Calculated properties

Within r²SCAN with half a core hole, an O atom (neighbours Zn at 1.89 Å (which has 4 O), Ga at 1.92 Å (4 O), Ga at 1.95 Å (4 O), Zn at 2.09 Å (4 O)) in a-In–Ga–Zn–O with cation ratio In:Ga:Zn = 1:1:2 (defect-free, quenched sample 6, 1 eV broadening, energy scale calibrated to ZnO's measured peak) (remark: such values missed their lab check; a learned potential made the glass) is found to have an O K-edge absorption threshold (taken at a cross-section of 0.25 Mb) of 533.06 eV, a center of gravity of the O K-edge absorption from 528 to 548 eV of 539.19 eV, a position of the 1st of 2 absorption peaks at the O K edge of 535.3 eV and an energy of the 2nd of 2 peaks in the O K-edge XANES of 537.2 eV.